Calculated properties

monoclinic ZrO2 [P21/c], pair made of an aluminum atom occupying a zirconium lattice site and a silicon atom occupying a zirconium lattice site (Al_Zr–Si_Zr), charge 0, spin 1/2, about C1 symmetry, nucleus: O with 1 Si at 1.64 Å, 1 Al at 2.00 Å and 1 Zr at 2.23 Å, 4.25 Å from the atom with the most spin | hybrid DFT (HSE06) (remark: a lower, rearranged state exists) | integrated p spin density inside the atomic PAW sphere: 0.019 electrons
AlN, pair made of a boron atom occupying an aluminum lattice site and a native nitrogen interstitial (B_Al–N_i), charge 0, spin 1/2, about Cs symmetry, nucleus: N with 1 N at 1.36 Å and 3 Al at 1.88 to 1.94 Å, 1.36 Å from the atom with the most spin | hybrid DFT (HSE06) | integrated p spin density inside the atomic PAW sphere: 0.156 electrons
monoclinic HfO2 [P21/c], In on Hf's site next to Ti on Hf's site, charge 0, spin 1/2, about C1 symmetry, nucleus: O with 3 Hf at 2.04 to 2.15 Å, 2.67 Å from the atom with the most spin | hybrid DFT (HSE06) (remark: a lower, rearranged state exists) | integrated p spin density inside the atomic PAW sphere: 0.043 electrons
β-Ga2O3 [C2/m], pair made of an aluminum atom occupying a gallium lattice site and an iron atom occupying a gallium lattice site (Al_Ga–Fe_Ga), charge 0, spin 5/2, on the Ga site with 6 O at a mean 2.00 Å and the Ga site with 6 O at a mean 2.00 Å, about C1 symmetry, nucleus: O with 1 Ga at 1.84 Å, 1 Al at 1.89 Å and 1 Fe at 1.96 Å, 1.96 Å from the atom with the most spin | hybrid DFT (HSE06) | integrated p spin density inside the atomic PAW sphere: 0.111 electrons
theta-Al2O3 [C2/m], Ga on Al's site next to a vacancy of O, charge +1, spin 1/2, on the Al site with 4 O at a mean 1.77 Å and the O site with 3 Al at a mean 1.83 Å, about Cs symmetry, nucleus: O with 3 Al at 1.76 to 1.83 Å, 3.34 Å from the atom with the most spin, mean of 2 alike | hybrid DFT (HSE06) (remark: this charge is never the stable one) | integrated p spin density inside the atomic PAW sphere: 0.011 electrons
ordered Hf0.5Zr0.5O2 [Pc], pair made of a silicon atom occupying a hafnium lattice site and a silicon atom occupying a hafnium lattice site (Si_Hf–Si_Hf), polar orthorhombic phase, Hf and Zr in alternate (001) planes, charge +1, spin 1/2, about C1 symmetry, nucleus: O with 1 Si at 1.65 Å and 2 Zr at 2.18 to 2.34 Å, 2.56 Å from the atom with the most spin | hybrid DFT (HSE06) (remark: a lower, rearranged state exists) | integrated p spin density inside the atomic PAW sphere: 0.046 electrons
MgO, silver atom occupying a magnesium lattice site (Ag_Mg), charge +2, spin 1/2, about D4h symmetry, nucleus: O with 5 Mg at 2.11 to 2.13 Å and 1 Ag at 2.17 Å, 2.17 Å from the atom with the most spin, mean of 2 alike | hybrid DFT (HSE06) | integrated p spin density inside the atomic PAW sphere: 0.214 electrons
GaN, pair made of a lithium atom occupying a gallium lattice site and a lithium interstitial (Li_Ga–Li_i), charge +1, spin 1, about Cs symmetry, nucleus: Li with 4 N at 1.96 to 2.15 Å, 1 Li at 2.09 Å and 3 Ga at 2.48 to 2.51 Å, part of the defect, 2.0 Å from the atom with the most spin | hybrid DFT (HSE06) | integrated p spin density inside the atomic PAW sphere: 0.005 electrons
h-BN, pair made of a beryllium atom occupying a boron lattice site and a nitrogen vacancy (Be_B–V_N), at the measured lattice, charge -1, spin 1/2, about C2v symmetry, nucleus: N with 3 B at 1.44 to 1.45 Å, 3.35 Å from the atom with the most spin, mean of 4 alike | hybrid DFT (HSE06) | integrated p spin density inside the atomic PAW sphere: 0.004 electrons